Calculated properties

methylated a-SiO2 slab modeling SiOCH, bearing 2.8 Si-CH3 groups and 1.4 OH groups per nm², reaction O-H* + Ru(EtCp)2 → O-Ru(EtCp)* + EtCpH (Ru(EtCp)2 = bis(ethylcyclopentadienyl)ruthenium) at a full inhibitor layer of benzoic acid (bound by PhCOOH + OH* → C7H5O2* + H2O; 0.7 per nm²), 1.45 nm² cell, gas at 10 Pa / transition-state theory on HSE06-D3(BJ)//r2SCAN+rVV10 (remark: not checked against measurements; an unconfirmed saddle; one patch of a glass that a learned potential made; the separated products may be too high; the slab may have a lower form; with estimated vibrations) / log10 of the net turnover frequency in s⁻¹ at 150 °C, neglecting competing reactions: -23.9 / log10 of the net turnover frequency in s⁻¹ at 250 °C, neglecting competing reactions: -18.5 / log10 of the net turnover frequency in s⁻¹ at 350 °C, neglecting competing reactions: -15.1
a-Si3N4 surface bearing 4.3 NH2 groups and 4.3 NH groups per nm², reaction Mo(CO)6 → Mo(CO)5* + CO at a full inhibitor layer of hexafluoroacetylacetone (enol) (bound by Hhfac + NH2* → C5HO2F6* + NH3; 1.7 per nm²), 1.16 nm² cell, gas at 10 Pa / transition-state theory on optB88-vdW//r2SCAN+rVV10 (remark: not checked against measurements; its edge-sharing tetrahedra may be unusually reactive; one patch of a glass that a learned potential made; the slab has a lower form; with estimated vibrations) / log10 of the net turnover frequency in s⁻¹ at 150 °C, neglecting competing reactions: -17.8 / log10 of the net turnover frequency in s⁻¹ at 250 °C, neglecting competing reactions: -14.4 / log10 of the net turnover frequency in s⁻¹ at 350 °C, neglecting competing reactions: -12.1